First-principles data

At the r2SCAN level, the (111) surface of Ru [Fm-3m] (4.4 Å film) shows a DOS near E_F (about ±0.2 eV) of 1.279 states/eV per atom.